First-principles data

CuAl (space group C2/m, no. 12), off-stoichiometric, +0.2 at.% Al, cell angle beta = 125 deg
functional: RPBE + dilute-defect thermodynamics
remark: the same calculation in r2SCAN missed its lab check on diffusion in compounds; a lower path may exist
effective activation energy for diffusion along c via the Al antisite-vacancy pair at 300 °C (formation + migration): 1.16 eV
effective activation energy for diffusion along c via the Cu antisite-vacancy pair at 300 °C (formation + migration): 3.18 eV

Cu3Al (space group Pmmn), 0.2 at.% excess Cu, with the a axis shorter than b
functional: RPBE + dilute-defect thermodynamics
remark: the same calculation in r2SCAN missed its lab check on diffusion in compounds; a lower path may exist
effective activation energy for diffusion along a via the Al antisite-vacancy pair at 300 °C (formation + migration): 2.19 eV
effective Ea of diffusion by the divacancy mechanism at 300 °C, a direction, sum of formation and migration energies: 2.72 eV